Computed values

Formula & Symmetry & Theory & Net magnetic moment [μB per atom] \\
\hline
CsHgAs & P63/mmc & r2SCAN+rVV10 & 0.00 \\
CuZn2GaS4 & I-4 & r2SCAN & 0.00 \\
O$_6$Re$_2$Si & P-31m & r2SCAN+U & 0.00 \\
Rb2CuP & Cmcm & PBE & 0.00 \\